DFT results

vacancy-ordered double perovskite Rb2SnBr6 [Fm-3m] (+0.75% biaxial strain in the (001) plane) was studied in DFT-PBEsol, where its average volume per atom equals 34 Å³/atom.

triclinic InZn3AgS5 [P1, #1] was studied in PBEsol+D3(BJ), where its computed minimum direct energy gap equals 1.145 eV.

Within DFT-r2SCAN, tetragonal GaCaN [P4/nmm, #129] is found to have a ρ0λ along c of 101.6 10⁻¹⁶ Ω m².

Within DFT-r2SCAN, TiRuNiZn [Pmmm] is found to have a heat of formation of -0.5 eV per atom.

Within DFT-HSE06, rhombohedral LuCdAsS [R3m, #160] (at the lattice parameters of CdInAsS) is found to have a computed minimum direct energy gap of 2.214 eV.

orthorhombic Sn3ZrO8 [Pmmm, #47] was studied in rVV10 (remark: doubtful: it includes the strain energy of another functional's geometry), where its heat of formation equals -2.3 eV per atom.

Within BEEF-vdW, trigonal Zr3Se4Te2 [P-3m1, #164] (at the lattice parameters of Sn3Se4Te2) (remark: doubtful: the gap is so narrow that the bands may be crossed or inverted) is found to have a computed minimum direct energy gap of 0.332 eV.

Within DFT-PBEsol, tetragonal MgHgC4N4S4 [I-4, #82] is found to have an average volume per atom of 21 Å³/atom.

Within DFT-HSE06, Sn2PbSi [P-6m2] is found to have a wavenumber of the lowest-lying optical phonon at the Brillouin zone centre (negative if imaginary) of 22.35 cm-1.

Nb3VO10 [Pm] was studied in DFT (LDA) (remark: doubtful: it includes the strain energy of another functional's geometry), where its mixing energy relative to V2O5 and Nb2O5 in the P21/m structure equals 29.48 meV/atom.

trigonal Mn2ZrO6 [P-31m, #162] was studied in AM05+U+SOC (remark: not the ground state), where its highest spin moment of any atom equals 3.049 μ_B and its largest orbital moment magnitude on any atom equals 0.020 μ_B.

Within PET-OMat-S (machine-learned potential), Ga2Al5As5P2 [R3m] is found to have a bulk modulus of 69 GPa.

Within DFT-r2SCAN, orthorhombic Mg2Ba2SeS3 [Pmm2, #25] is found to have a cell length a of 4.286 Å, a cell parameter along the b axis of 5.091 Å, a c of 9.631 Å, a D_calc of 3.938 g/cm³, an avg. NN distance rNN of 2.690 Å and an average nearest-neighbor distance around Ba (CN = 7) of 3.311 Å.

rhombohedral VSe2 [R3m, #160] was studied in rVV10 (remark: without LO-TO splitting), where its ω_max(Γ) equals 317 cm-1.

Hf2V2CN2 [Imm2] was studied in MACE-MPA-0 (machine-learned potential), where its bulk modulus equals 214 GPa.

trigonal Sr2TeI2 [P-3m1, #164] was studied in HSE06+D3 (remark: without LO-TO splitting), where its ω_max(Γ) equals 151 cm-1.

Within DFT-PBEsol, TiCu3 [Pmmn] (-2% uniaxial strain along [010]) (remark: without LO-TO splitting) is found to have an ω_max(Γ) of 279 cm-1.

tetragonal NbW2B2 [P4/mbm, #127] was studied in DFT-PBEsol, where its bulk modulus equals 314 GPa.

Ag2HgGeS2Se2 [C2] was studied in DFT-r2SCAN, where its conduction-band effective mass equals 0.08 m_0.

monoclinic Zn4SSeTe2 [Cm, #8] was studied in DFT-HSE06, where its heat of formation equals -0.7 eV per atom.

cubic ZnCs2GeCl6 [Fm-3m, #225] was studied in PBEsol+D3(BJ), where its harmonic mean of the directional hole effective masses equals 0.589 m_0.

Within DFT-r2SCAN, Li2ZrCl6 [R-3] (remark: doubtful: it includes the strain energy of another functional's geometry) is found to have a heat of formation of -2.1 eV per atom.

Within AM05, orthorhombic SnRh3 [Fmmm, #69] is found to have a near-Fermi-level density of states (DOS, window half-width ≈ 0.4 eV) of 1.106 states/eV per atom.

Within DFT-r2SCAN, BeZn2SeTe2 [P63mc] is found to have a computed bandgap of 1.3 eV.